Computed values

We ran rev-vdW-DF2 on ScBiSb2S6 (Cm) and found that its mean distance from Bi to its 5 nearest neighbours is 2.787 Å and its mean distance from Sc to its 5 nearest neighbours is 2.661 Å. We ran r2SCAN+D3(BJ) on monoclinic Bi3SbAs4Se4 (Cm) and found that its mean distance from Bi to its 5 nearest neighbours is 2.896 Å and its mean distance from Sb to its 5 nearest neighbours is 2.876 Å.